Task: estimate the DFT (r2SCAN) result for LaW2N3 [I4/mmm].
Answer: density 10.88 g/cm³, E_compound − E_competing phases 209 meV atom⁻¹, E_coh 6.51 eV per atom and total DOS at the Fermi energy 0.35 per eV per atom

Q: What does DFT (r2SCAN) give for rubidium neodymium tantalum oxide (RbNdTa2O6) [No. 123] (spin-restricted)?
A: The density is 8.68 g/cm³ and the total DOS at the Fermi energy is 0.28 per eV per atom.

Task: estimate the DFT (r2SCAN) result for thulium platinum scandium oxide (TmPtScO5) [No. 8].
Answer: density 8.55 g/cm³ and E_compound − E_competing phases 61 meV atom⁻¹

Task: estimate the DFT (r2SCAN) result for Ge2O6Pb [No. 162].
Answer: density 7.67 g/cm³, E_compound − E_competing phases 5 meV atom⁻¹ and E_coh 4.61 eV per atom

Q: What does DFT (r2SCAN) give for strontium tin oxide (Sr3SnO4) [No. 8]?
A: The density is 5.39 g/cm³, the E_compound − E_competing phases is 76 meV atom⁻¹ and the E_coh is 5.07 eV per atom.

Q: What does r²SCAN+rVV10 give for praseodymium cadmium antimonide (Pr2Cd3Sb4) [No. 6] (spin-restricted)?
A: The density is 6.58 g/cm³ and the total DOS at the Fermi energy is 0.014 per eV per atom.

Task: estimate the DFT (r2SCAN) result for zirconium titanium nitride (ZrTiN2) [No. 123].
Answer: density 6.35 g/cm³, E_compound − E_competing phases 87 meV atom⁻¹, E_coh 6.85 eV per atom and total DOS at the Fermi energy 0.41 per eV per atom

Q: What does DFT (r2SCAN) give for the Cu-Zn-Sn compound Cu6ZnSn [No. 225]?
A: The density is 9.04 g/cm³, the E_compound − E_competing phases is 56 meV atom⁻¹, the E_coh is 3.49 eV per atom and the total DOS at the Fermi energy is 0.29 per eV per atom.